DFT results

We ran TASK on Na2CuPS4 (I-4) and found that its m_e* is 2.25 mₑ.
When TiSnPtS6 (P3m1) is calculated with r2SCAN+D3(BJ), the m_e* is 0.94 mₑ.
We ran rSCAN on Cs3KMoO8W (P3m1) and found that its m_e* is 4.17 mₑ.
We ran r2SCAN on Hf2O8SiSn (Immm) and found that its m_e* is 0.42 mₑ.
When AlB2GaN4 (Pm) is calculated with r2SCAN (remark: doubtful), the m_e* is 0.77 mₑ.
When Ag2H6LiRh (P-3m1) is calculated with PBEsol, the m_e* is 0.48 mₑ.
We ran PBEsol on Br4Cs2F2GeSn (Pm) and found that its m_e* is 0.55 mₑ.
When RbLiH2Cl4 (I422) is calculated with PBEsol+D3(BJ), the m_e* is 0.49 mₑ.